Calculated properties

PBE run on epsilon-Ti2N (P42/mnm) finished: crystal density = 4.90 g/cm³, ΔE vs. competing phases = -87 meV atom⁻¹, cohesive energy Ec = 6.60 eV/atom, Fermi-level density of states = 0.49 per eV per atom; vs experimental value: density = 4.91 g/cm³ (X-ray density)
r2SCAN+U run on BeFeGaO₄ (P2₁/m) finished: crystal density = 4.10 g/cm³, ΔE vs. competing phases = 100 meV atom⁻¹
r2SCAN run on KLuSe₂ (R3̄m) finished: crystal density = 5.54 g/cm³, cohesive energy Ec = 4.54 eV/atom
r2SCAN run on ZrPdSn (F-43m) finished: crystal density = 8.18 g/cm³, ΔE vs. competing phases = -164 meV atom⁻¹, cohesive energy Ec = 5.21 eV/atom; vs experimental value: density = 8.32 g/cm³ (AgAsMg type, powder, X-ray density)
r2SCAN+U run on LiNiO₂ (P2₁/c) finished: crystal density = 4.83 g/cm³, ΔE vs. competing phases = 7 meV atom⁻¹; vs experimental value: LiNiO2 (layered, R-3m): density = 4.7 g/cm³
r2SCAN+rVV10 run on CsBaAs₂P₅ (P2₁/m), spin polarisation off finished: crystal density = 3.34 g/cm³, cohesive energy Ec = 3.53 eV/atom
r2SCAN+D3 run on Ti2CBr2 (R-3m) finished: crystal density = 5.20 g/cm³, ΔE vs. competing phases = -51 meV atom⁻¹, Fermi-level density of states = 0.24 per eV per atom
r2SCAN+U run on Fe₃VO₆ (P1̄) finished: crystal density = 4.69 g/cm³